Computed values

We ran PBEsol on hexagonal CsZnAs [P6̄m2] and found that its calculated minimum vertical band gap is 0.428 eV.